amorphous HfO2 bearing 6.7 fluorine atoms per square nanometer, surface Hf atom (bonded to 5 O and F, and to F of the adsorbate; 3.2 Å below the adsorbate-free surface's top heavy atom; one of 2 alike) beside reacted XeF2 (split into Xe (with no bond to the surface) and 2 × F (on Hf)), θ = 0.84 nm⁻² by r2SCAN ΔSCF on r2SCAN+rVV10 geometries (remark: its lab check passed, but had no case like this; one small patch, and a learned potential made the glass; the surface is metastable, as it has a lower form; other products may be lower; less sure for a transition metal in a compound) -> Hf 4f7/2 binding energy shift relative to the substrate peak 0.42 eV, Hf 4f7/2 initial-state shift vs. the substrate line 0.15 eV, ΔBE_final(Hf 4f7/2) vs. substrate peak 0.27 eV